According to PET-OMat-S (machine-learned potential), PbHg4Te5 in I-4m2 (remark: without LO-TO splitting) has a top zone-centre optical mode of 121 cm-1.
At the r2SCAN level, KYbO2 in R-3m (in the RbYbO2 lattice) (remark: 4f levels left out) shows a calculated direct band gap of 4.156 eV.
According to PBEsol, LaCN2F in Cmcm has a unit-cell edge length a of 3.832 Å, a unit-cell edge length b of 8.684 Å, a c of 7.758 Å, a density ρ of 5.093 g/cm^3 and a mean nearest-neighbour distance of 1.760 Å.
At the MN12-SX level, GeSb4STe6 in P-3m1 (remark: doubtful) shows a calculated band gap of 0.47 eV.
According to rev-vdW-DF2, MgV2O2F8 in C2/m (under an applied pressure of 1 GPa) has an average volume per atom of 13.7 Å^3/atom.
According to PBEsol+DMFT, Ti4Mn3Pd in P4/mmm (uniaxially strained by -1.6% along [110]) has a calculated band gap of 0.00 eV.
At the PBEsol level, Hf5C3P2 in R-3m shows an average volume per atom of 14.3 Å^3/atom.
At the CAM-B3LYP level, NaMg2AlSeS3 in Cm (ε_biax = +1% in the (010) plane) shows a calculated band gap of 6.88 eV.